Simulation summary

r²SCAN gives LaIr₂P₂ in I4/mmm an electrons per atom (filled shells, P 3p) of 3.4 and a band centre from the Fermi level (filled shells, P 3p) of -4.77 eV. r²SCAN predicts that Sr₂Co₂Ge₂N in C2/m has a net magnetic moment of 0.00 μB per atom. r2SCAN+rVV10 gives YbTc2O8 in P-3m1 a permittivity at 633 nm (ε1) of 3.9 and a permittivity at 633 nm (ε2) of 0.62. r²SCAN gives La₅Ge₂C₂ in Pbam a net magnetic moment of 0.00 μB per atom. r2SCAN+U gives LiSnVCl₆ in P3̄1c a distance to the next valence band of its spin of 0.33 eV. r2SCAN shifted to the HSE06 gap gives Na3LaTi2Nb2O12 in C2 an onset of direct absorption at 1 per μm of 4.17 eV, a calculated onset above band gap of 0.51 eV, an onset of direct absorption at 10 per μm of 4.43 eV, a direct absorption at 589 nm of 0.00 per μm and an efficiency of an ideal solar cell 0.5 μm thick by direct absorption of 0.1 %. r²SCAN predicts that CaCu₂ZnSi in Imm2 has a formation energy of -0.26 eV per atom. r²SCAN predicts that La₄FeSb₂S₁₀ in Pbcm has a band centre from the valence band top (filled shells, Sb 5s) of -9.34 eV, an electrons per atom (filled shells, Sb 5p) of 2.4, an electrons per atom (filled shells, S 3p) of 4.7 and a band centre from the valence band top (filled shells, S 3p) of -3.42 eV. r²SCAN predicts that V₆PtGa in Amm2 has a states at the Fermi level of 0.80 per eV per atom. r²SCAN predicts that EuAuAs in P63/mmc has a resistivity times mean free path along worst axis of 306 ×10⁻¹⁶ Ω m² and a spin polarisation of current of 13 %. r²SCAN gives Ti₂TaPt₃ in Imma an elastic constant (C11) of 299 GPa, an elastic constant (C12) of 160 GPa, an elastic constant (C13) of 203 GPa, an elastic constant (C22) of 389 GPa, an elastic constant (C23) of 162 GPa and an elastic constant (C33) of 301 GPa. r²SCAN gives Ti₄ZnPN₂ in P6̄m2 a mean interband ε2 from 800 to 2500 nm of 42.